DFT results

bilayer H-MoTe2 at 0° twist with the stacking sequence AbA BcB, stacking listed bottom to top, anions in uppercase, symmetric dual-gate doping, electronic temperature 300 K, fixed atomic positions, step = top minus bottom vacuum potential, both extrapolated to the midplane between the outermost atoms | rev-vdW-DF2 with spin-orbit coupling (remark: the same calculation in r2SCAN+rVV10 missed its lab check) | potential jump when doped with 3×10¹³ e⁻/cm² -28.9 mV
antiparallel bilayer HfS2 with AbC AcB stacking, stacking listed bottom to top, anions in uppercase, symmetric dual-gate doping, electronic temperature 300 K, fixed atomic positions, step = top minus bottom vacuum potential, both extrapolated to the midplane between the outermost atoms | LDA (remark: the same calculation in r2SCAN+rVV10 missed its lab check) | potential jump when doped with 3×10¹³ e⁻/cm² 17.5 mV
a parallel bilayer of InSe in AbbA BccB stacking, sites lettered from the bottom, anions in capitals, doped by two symmetric gates, carriers at 300 K, atoms held fixed, steps are vacuum above minus below, each extrapolated to the plane midway between the outermost atoms | LDA (remark: the same calculation in r2SCAN+rVV10 missed its lab check) | potential jump when doped with 3×10¹³ e⁻/cm² -23.1 mV
vertical heterostructure of anti-aligned MoS2 (bottom, AbA) and WS2 (top, BaB) monolayers, sites lettered from the bottom, anions in capitals, strained to a common lattice, doped by two symmetric gates, carriers at 300 K, atoms held fixed, steps are vacuum above minus below, each extrapolated to the plane midway between the outermost atoms | r2SCAN+rVV10 (remark: this method missed its lab check) | potential jump when doped with 3×10¹³ e⁻/cm² 281.8 mV
a 4-layer stack of MoSe2 in AbA BcB CaC AbA stacking, sites lettered from the bottom, anions in capitals, doped by two symmetric gates, carriers at 300 K, atoms held fixed, steps are vacuum above minus below, each extrapolated to the plane midway between the outermost atoms | r2SCAN+rVV10 (remark: this method missed its lab check) | potential jump when doped with 3×10¹³ e⁻/cm² -21.6 mV
3L WSe2 (AbA-BcB-CaC), stacking listed bottom to top, anions in uppercase, symmetric dual-gate doping, electronic temperature 300 K, fixed atomic positions, step = top minus bottom vacuum potential, both extrapolated to the midplane between the outermost atoms | r2SCAN+rVV10 (remark: this method missed its lab check) | potential jump when doped with 3×10¹³ e⁻/cm² -19.9 mV
3L-MoS2 in the AbA-BcB-AbA configuration, stacking listed bottom to top, anions in uppercase, symmetric dual-gate doping, electronic temperature 300 K, fixed atomic positions, step = top minus bottom vacuum potential, both extrapolated to the midplane between the outermost atoms | LDA (remark: the same calculation in r2SCAN+rVV10 missed its lab check) | potential jump when doped with 3×10¹³ e⁻/cm² 0.0 mV
a parallel bilayer of GaSe in AbbA BccB stacking, sites lettered from the bottom, anions in capitals, doped by two symmetric gates, carriers at 300 K, atoms held fixed, steps are vacuum above minus below, each extrapolated to the plane midway between the outermost atoms | rev-vdW-DF2 (remark: the same calculation in r2SCAN+rVV10 missed its lab check) | potential jump when doped with 3×10¹³ e⁻/cm² -19.7 mV
antiparallel bilayer SnS2 with AbC AcB stacking, stacking listed bottom to top, anions in uppercase, symmetric dual-gate doping, electronic temperature 300 K, fixed atomic positions, step = top minus bottom vacuum potential, both extrapolated to the midplane between the outermost atoms | rev-vdW-DF2 (remark: the same calculation in r2SCAN+rVV10 missed its lab check) | potential jump when doped with 3×10¹³ e⁻/cm² -19.9 mV
vertical heterojunction of single-layer MoSe2 over single-layer WSe2 in parallel AbA CaC stacking, sites lettered from the bottom, anions in capitals, strained to a common lattice, doped by two symmetric gates, carriers at 300 K, atoms held fixed, steps are vacuum above minus below, each extrapolated to the plane midway between the outermost atoms | rev-vdW-DF2 with spin-orbit coupling (remark: the same calculation in r2SCAN+rVV10 missed its lab check) | potential jump when doped with 3×10¹³ e⁻/cm² -74.1 mV
3L WS2 (AbA-BcB-CaC), stacking listed bottom to top, anions in uppercase, symmetric dual-gate doping, electronic temperature 300 K, fixed atomic positions, step = top minus bottom vacuum potential, both extrapolated to the midplane between the outermost atoms | r2SCAN+rVV10 (remark: this method missed its lab check) | potential jump when doped with 3×10¹³ e⁻/cm² -18.4 mV